Simulation summary

Task: estimate the r2SCAN+rVV10 result for tetragonal Na2HgSiS4 in I-4.
Answer: energy above competing phases 35 meV/atom

Task: estimate the HSE06 hybrid DFT result for ZnAlSbSe in Pmn21.
Answer: energy above competing phases 18 meV/atom

Task: estimate the r2SCAN+D4 result for monoclinic LaO(IO3) in Cc.
Answer: energy above competing phases 50 meV/atom

Q: What does HSE06 hybrid DFT give for monoclinic AgCdI3 in Cc?
A: The energy above competing phases is 16 meV/atom.

Task: estimate the r2SCAN meta-GGA result for rhombohedral Ag2AlIO6 in R3.
Answer: energy above competing phases 20 meV/atom

Task: estimate the vdW-DF-cx result for orthorhombic AgAuCl2 in Pccm.
Answer: energy above competing phases 37 meV/atom

Q: What does r2SCAN+rVV10 give for monoclinic antimony triiodide in C2/m?
A: The energy above competing phases is 26 meV/atom.

Q: What does r2SCAN+rVV10 give for trigonal PdPt2S6 in P3m1?
A: The energy above competing phases is 35 meV/atom.

Q: What does r2SCAN meta-GGA give for double perovskite La2MgZrO6?
A: The energy above competing phases is 11 meV/atom.

Q: What does r2SCAN meta-GGA give for tetragonal LiTaH4 in I4_1/amd?
A: The energy above competing phases is -13 meV/atom and the states at Fermi level is 0.14 per eV per atom.

Task: estimate the r2SCAN+rVV10 result for monoclinic Ge3TeI2Br2 in C2.
Answer: energy above competing phases 32 meV/atom

Task: estimate the r2SCAN+rVV10 result for KSnBiAs2 in R3m.
Answer: energy above competing phases -15 meV/atom

Task: estimate the r2SCAN+rVV10 result for orthorhombic Y2Se2S in Cmcm.
Answer: energy above competing phases -5 meV/atom

Q: What does r2SCAN meta-GGA give for tetragonal NaMgIn2 in P4/nmm?
A: The energy above competing phases is 48 meV/atom and the states at Fermi level is 0.28 per eV per atom.

Task: estimate the r2SCAN meta-GGA result for KBeB3N4 in P-6m2.
Answer: energy above competing phases 5 meV/atom

Task: estimate the r2SCAN meta-GGA result for tetragonal CeSbN in P4/nmm.
Answer: energy above competing phases -15 meV/atom and states at Fermi level 0.27 per eV per atom

Q: What does r2SCAN meta-GGA give for hexagonal InZrS2 in P6_3/mmc?
A: The energy above competing phases is 25 meV/atom and the states at Fermi level is 0.44 per eV per atom.

Task: estimate the r2SCAN meta-GGA result for tetragonal NaTl2Sn in I4/mmm.
Answer: energy above competing phases 42 meV/atom and states at Fermi level 0.40 per eV per atom

Q: What does r2SCAN meta-GGA give for orthorhombic ordered Cs0.5Rb0.5PbF3 in Pmc2_1?
A: The energy above competing phases is 13 meV/atom.

Task: estimate the r2SCAN meta-GGA result for BaNb2O5 in I-4m2.
Answer: energy above competing phases 48 meV/atom and states at Fermi level 0.21 per eV per atom

Task: estimate the r2SCAN meta-GGA result for tetragonal LiRaCl3 in P4/mbm.
Answer: energy above competing phases 17 meV/atom

Q: What does r2SCAN meta-GGA give for orthorhombic strontium metaniobate in Pmc2_1?
A: The energy above competing phases is 39 meV/atom.

Q: What does r2SCAN meta-GGA give for BaTiO3 in P4bm?
A: The energy above competing phases is -39 meV/atom.

Task: estimate the r2SCAN+D4 result for orthorhombic YCuOS in Cmme.
Answer: energy above competing phases 65 meV/atom

Q: What does r2SCAN meta-GGA give for K2SnF6 in P31c?
A: The energy above competing phases is 15 meV/atom.

Task: estimate the r2SCAN meta-GGA result for tetragonal LiPtH in P4/mmm.
Answer: energy above competing phases 34 meV/atom and states at Fermi level 0.20 per eV per atom

Q: What does r2SCAN+rVV10 give for monoclinic IrTeI in C2/m?
A: The energy above competing phases is 41 meV/atom.

Task: estimate the r2SCAN meta-GGA result for trigonal ScRh3Ir2 in P-3m1.
Answer: energy above competing phases 15 meV/atom and states at Fermi level 0.79 per eV per atom

Task: estimate the r2SCAN+rVV10 result for orthorhombic RbSrPSe2S2 in Pnma.
Answer: energy above competing phases 2 meV/atom

Q: What does r2SCAN meta-GGA give for monoclinic Ni3Si7P10 in Cm?
A: The energy above competing phases is 17 meV/atom and the states at Fermi level is 0.31 per eV per atom.

Task: estimate the rev-vdW-DF2 result for tetragonal SrPtN in P4/mmm.
Answer: energy above competing phases 21 meV/atom and states at Fermi level 0.34 per eV per atom

Task: estimate the r2SCAN meta-GGA result for tetragonal CaNi2Si2 in I4/mmm.
Answer: energy above competing phases 146 meV/atom, cohesive energy 4.65 eV/atom and states at Fermi level 0.46 per eV per atom